Computed values

Compound	Space group	System	Method	Result
RbGeO6I	P312	-	DD-r2SCANH	computed maximum gap around the Fermi energy 6.583 eV; computed HOMO-LUMO energy gap ΔEHL 6.583 eV
silver metaborate	C2/c	(001) slab, 5.7 Å thick	GW (G₀W₀@r2SCAN)	computed direct band gap 5.559 eV
GeSi5	P-6m2	-	HSE06	computed maximum gap around the Fermi energy 0.990 eV; computed HOMO-LUMO energy gap ΔEHL 0.990 eV
stibnite Sb2S3	Pnma	sheet, 2 layers	r2SCAN+D3(BJ)	cleavage energy 0.48 J/m^2
Ta3Mo4	-	(001) film, about 11 Å thick ({100} on the underlying cubic axes)	LDA	vacuum work function 4.24 eV
CoHfSi	Pnma	Al dopant on a Co site, doped with 25% aluminum	HSE06	near-Fermi-level density of states (DOS, window half-width ≈ 0.4 eV) 0.265 states/eV per atom
AuCoSn6	R-3	-	HSEsol	near-Fermi-level density of states (DOS, window half-width ≈ 0.2 eV) 0.399 states/eV per atom
AlInLa	Pnma	neutral In vacancy, 24-atom cell, chemical potentials of the pure elements	r2SCAN	formation energy 2.02 eV